Computed values

Task: estimate the HSE06 result for a Ge dangling bond (backed by two Si and one Ge) with N in place of the Ge near the interface of SiO2 on relaxed Si0.5Ge0.5(001) (0.9 Å into the Si0.5Ge0.5 from interface 1) (remark: one site in one model; one charge is only metastable; this method missed its lab check).
Answer: 0/-1 trap level above the Si0.5Ge0.5 valence band edge 1.10 eV, 0/-2 trap level above the Si0.5Ge0.5 valence band edge 1.05 eV and -1/-2 trap level above the Si0.5Ge0.5 valence band edge 1.01 eV